{"compound": "CaSb4Te7", "space_group": "P-3m1", "method": "HSE06+D3", "computed lowest direct bandgap [eV]": 0.45, "theoretical density [g cm⁻³]": 6.43, "decomposition energy (negative if stable) [meV atom⁻¹]": 28}
{"compound": "In3GaN4", "space_group": "Cm", "method": "hybrid DFT (HSE06)", "computed lowest direct bandgap [eV]": 1.06, "bandgap calculated with spin–orbit coupling (SOC) [eV]": 1.06, "theoretical density [g cm⁻³]": 6.79, "decomposition energy (negative if stable) [meV atom⁻¹]": 102}
{"compound": "ZnAl2Se2S2", "space_group": "C2", "method": "hybrid DFT (HSE06)", "computed lowest direct bandgap [eV]": 3.57, "bandgap calculated with spin–orbit coupling (SOC) [eV]": 3.46, "theoretical density [g cm⁻³]": 3.56, "decomposition energy (negative if stable) [meV atom⁻¹]": 13}
{"compound": "Mg4P6N12S", "space_group": "I-43m", "method": "hybrid DFT (HSE06)", "computed lowest direct bandgap [eV]": 6.44}
{"compound": "Tl4SnSe4", "space_group": "P21/c", "method": "hybrid DFT (HSE06)", "computed lowest direct bandgap [eV]": 1.72, "observed": "band gap 1.5 eV"}
{"compound": "K3HoSi2O7", "space_group": "P63/mcm", "method": "PBE0", "remark": "4f levels left out", "computed lowest direct bandgap [eV]": 6.08, "bandgap calculated with spin–orbit coupling (SOC) [eV]": 6.08}
{"compound": "Sn2WO5", "space_group": "P21/c", "method": "HSE06+D3", "computed lowest direct bandgap [eV]": 2.96, "theoretical density [g cm⁻³]": 6.41, "decomposition energy (negative if stable) [meV atom⁻¹]": 51}
{"compound": "CaMg2F6", "space_group": "P42/mnm", "method": "hybrid DFT (HSE06)", "computed lowest direct bandgap [eV]": 9.18}